First-principles data

Task: estimate the r2SCAN+rVV10 result for MoCl5 adsorbed on a full inhibitor layer of benzotriazole (bound by benzotriazole + OH* → C6H4N3* + H2O; 2.1 per nm²) on amorphous SiO2 surface bearing 4.1 OH groups per nm² (lateral cell area: 1.45 nm²) (remark: not checked against measurements; one patch of a glass that a learned potential made; the slab has a lower form).
Answer: energy change on adsorption of the intact molecule (negative if bound) -0.97 eV

Q: What does rev-vdW-DF2//r2SCAN+rVV10 give for tris(cyclopentadienyl)lanthanum adsorbed on pristine W(110) (lateral cell area: 1.13 nm²) (remark: this method missed its lab check on desorption; crowded by its periodic images; the adsorbed molecule has a nearly broken bond)?
A: The energy change on adsorption of the intact molecule (negative if bound) is -3.13 eV.

Task: estimate the r2SCAN+rVV10 result for bis(ethylcyclopentadienyl)ruthenium adsorbed on a full inhibitor layer of aniline (bound by aniline + OH* → C6H6N* + H2O; 4.2 per nm²) on amorphous HfO2 surface bearing 6.7 OH groups per nm² (lateral cell area: 1.19 nm²) (remark: not checked against measurements; one patch of a glass that a learned potential made).
Answer: energy change on adsorption of the intact molecule (negative if bound) -0.78 eV

Task: estimate the rev-vdW-DF2//r2SCAN+rVV10 result for MoCl5 adsorbed on a full inhibitor layer of HCOOH (bound by HCOOH + NH2* → CHO2* + NH3; 4.3 per nm²) on amorphous Si3N4, surface groups: 4.3 NH2/nm² + 4.3 NH/nm² (lateral cell area: 1.16 nm²) (remark: not checked against measurements; one patch of a glass that a learned potential made; the slab has a lower form).
Answer: energy change on adsorption of the intact molecule (negative if bound) -0.92 eV

Q: What does optB88-vdW//r2SCAN+rVV10 give for 2,2,6,6-tetramethyl-3,5-heptanedione (enol) adsorbed on bare Cu(111) (1.48 nm² cell) (remark: not checked against measurements)?
A: The energy change on adsorption of the intact molecule (negative if bound) is -0.93 eV.

Task: estimate the rev-vdW-DF2//r2SCAN+rVV10 result for (benzene)(1,3-cyclohexadiene)ruthenium adsorbed on a full inhibitor layer of aniline (bound by aniline → C6H6N* + ½ H2; 1.9 per nm²), less one molecule per cell, on bare Ru(0001) (1.57 nm² cell) (remark: not checked against measurements).
Answer: energy change on adsorption of the intact molecule (negative if bound) -2.40 eV

Q: What does HSE06-D3(BJ)//r2SCAN+rVV10 give for HfCl4 adsorbed on amorphous Al2O3 surface bearing 7.2 OH groups per nm² (lateral cell area: 1.11 nm²) (remark: not checked against measurements; includes a surface proton's move; one patch of a glass that a learned potential made; the slab has a lower form)?
A: The energy change on adsorption of the intact molecule (negative if bound) is -2.77 eV.

Q: What does r2SCAN+rVV10 give for MoO2Cl2 adsorbed on a full inhibitor layer of N,N-dimethylaniline (bound by PhNMe2 → C8H10N* + ½ H2; 2.0 per nm²), less one molecule per cell, on pristine Mo(110) (lateral cell area: 1.54 nm²) (remark: not checked against measurements)?
A: The energy change on adsorption of the intact molecule (negative if bound) is -4.74 eV.

Q: What does optB88-vdW//r2SCAN+rVV10 give for methoxo(methyl)bis(methylcyclopentadienyl)hafnium adsorbed on a-MoO3 surface (4.1 OH nm⁻²) representing the native oxide of molybdenum (lateral cell area: 1.46 nm²) (remark: not checked against measurements; a lower, reacted state exists; an electron probably moves on adsorption; one patch of a glass that a learned potential made)?
A: The energy change on adsorption of the intact molecule (negative if bound) is -1.35 eV.

Task: estimate the optB88-vdW//r2SCAN+rVV10 result for bis(cyclopentadienyl)ruthenium adsorbed on bare TiN(100) (1.16 nm² cell) (remark: not checked against measurements).
Answer: energy change on adsorption of the intact molecule (negative if bound) -0.75 eV